beta-gallium oxide, vacancy-assisted diffusion of substitutional Al on Ga sites, path: the lowest for long-range travel along one line, charge -3 by DFT (PBEsol) (remark: depends on the cell's size; a rival form or path lies close; not checked against measurements) => lowest principal value of the saddle's elastic dipole less the ground state's orientation average (positive if it expands the crystal) -2.5 eV, middle principal value of the saddle's elastic dipole less the ground state's orientation average (positive if it expands the crystal) 10.9 eV, highest principal value of the saddle's elastic dipole less the ground state's orientation average (positive if it expands the crystal) 12.5 eV
bare (111) face of copper, reaction Hacac → acac* + H* (by O-H scission; Hacac = acetylacetone (enol)), 0.88 nm² cell by r2SCAN+rVV10 (remark: this method missed its lab check on barriers) => activation barrier (from the adsorbed state) 1.00 eV, transition-state energy (relative to the separated reactants) 0.19 eV